Computed values

compound  space group  method  modulus of rigidity (G) [GPa]  E [GPa]
InSn3Te4  P4/mmm  r²SCAN+rVV10  25  64